Calculated properties

PBEsol predicts that cubic BaBiO3 (barium bismuthate) [Pm-3m, no. 221] (external pressure of 16 GPa) has an optical reflectance for 589 nm light of 0.357 %, a n(589 nm) of 1.085, an optical constant k at λ = 589 nm of 0.092, a n(193 nm) of 2.317 and an optical constant k at λ = 193 nm of 0.928.